F-43m AlAs(100)/I4mm Pb2ZrTiO6(110) [perovskite (100)]
functional: r²SCAN+rVV10 with HSE06 band edges
remark: this method missed its lab check
conduction-band offset (film minus the substrate): 1.05 eV

orthorhombic SrAu2Ga [Pnma, no. 62]
functional: r2SCAN meta-GGA
principal component of the electric field gradient at the gold site: -27.9 ×10²¹ V/m²
electric field gradient asymmetry η at the gold nucleus: 0.69

tetragonal TiCoCu [I4mm, no. 107]
functional: r²SCAN + spin-orbit coupling
MAE: -0.17 meV per magnetic atom

monoclinic Cu2In2SiS6 [Cc, no. 9]
functional: r2SCAN meta-GGA
hole polaron effective mass: 2.0 m0

Ba2ZrVS6 [Fm-3m]
functional: r²SCAN + spin-orbit coupling
magnetocrystalline anisotropy K: -0.048 MJ/m³
MAE: -0.070 meV per magnetic atom

rhombohedral ordered MnFe2Ge0.5Si0.5 [R-3m, no. 166]
functional: r²SCAN + spin-orbit coupling
magnetocrystalline anisotropy K: 0.34 MJ/m³
MAE: 0.033 meV per magnetic atom

tetragonal Ta2MnFeIr2Zn2 [P-4m2, no. 115]
functional: r²SCAN + spin-orbit coupling
orbital contribution to the Mn magnetic moment with spins oriented along the c axis: 0.015 Bohr magnetons
orbital contribution to the Fe magnetic moment with spins oriented along the c axis: 0.086 Bohr magnetons
orbital moment μL of Ta for spins parallel to the a axis: 0.016 Bohr magnetons
orbital moment μL of Mn for spins parallel to the a axis: 0.021 Bohr magnetons

orthorhombic CuMnIrS4 [Imma, no. 74], iridium-193 Mössbauer spectra
functional: r2SCAN meta-GGA
quadrupole splitting ΔEQ of Ir: -1.25 mm/s
principal component of the electric field gradient at the iridium site: -8.07 ×10²¹ V/m²
electric field gradient asymmetry η at the iridium nucleus: 0.10

monoclinic Y4Ir2In5 [P2/m, no. 10], iridium-193 Mössbauer spectra
functional: r2SCAN meta-GGA
quadrupole splitting ΔEQ of Ir: 5.01 mm/s
principal component of the electric field gradient at the iridium site: 32.3 ×10²¹ V/m²
electric field gradient asymmetry η at the iridium nucleus: 0.21

tetragonal Ni15Zn4Ge [P4/mmm, no. 123]
functional: r²SCAN + spin-orbit coupling
magnetocrystalline anisotropy K: 0.098 MJ/m³
MAE: 0.0090 meV per magnetic atom
μ₀H_a: 0.73 T
dimensionless magnetic hardness (κ): 1.04
upper bound on (BH)_max: 23 kJ/m³

monoclinic Mg8IrBi2 [C2/m, no. 12]
functional: r2SCAN meta-GGA
principal component of the electric field gradient at the iridium site: 7.23 ×10²¹ V/m²
electric field gradient asymmetry η at the iridium nucleus: 0.45
magnitude of CQ(Ir): 143 MHz
frequency of the uppermost Ir NQR line: 73.7 MHz
electric field gradient asymmetry η at the bismuth nucleus: 0.14

orthorhombic Ni13Au3 [Amm2, no. 38]
functional: r²SCAN + spin-orbit coupling
magnetocrystalline anisotropy K: 0.31 MJ/m³
MAE: 0.029 meV per magnetic atom
μ₀H_a: 1.3 T
dimensionless magnetic hardness (κ): 1.04
upper bound on (BH)_max: 72 kJ/m³

orthorhombic V3Co2Pt3 [Pmmm, no. 47]
functional: r2SCAN meta-GGA
electric field gradient asymmetry η at the cobalt nucleus: 0.08

hexagonal Zr6FeAg2 [P-62m, no. 189]
functional: r²SCAN + spin-orbit coupling
magnetocrystalline anisotropy K: -0.030 MJ/m³
MAE: -0.034 meV per magnetic atom

orthorhombic EuGa2Se2S2 [Cccm, no. 66]
functional: r²SCAN+U
paramagnetic Curie temperature θp: -4.6 K

AuNbS3 [P21/m]
functional: r²SCAN+rVV10 shifted to the HSE06 gap
photon energy at which the direct absorption coefficient reaches 10 μm⁻¹: 1.26 eV